Computed values

## tetragonal Ga4CoMn3 (P4/mmm, tetragonal), (110) plane strained biaxially by -1%
PBEsol+DMFT results
largest local d moment surviving at long times in the paramagnet: 2.589 μ_B
largest instantaneous d-shell magnetic moment: 2.995 μ_B

## monoclinic CoFe2Cu3 (Pm, monoclinic), at a pressure of 2 GPa
PBEsol+DMFT results
largest local d moment surviving at long times in the paramagnet: 2.068 μ_B
largest instantaneous d-shell magnetic moment: 2.474 μ_B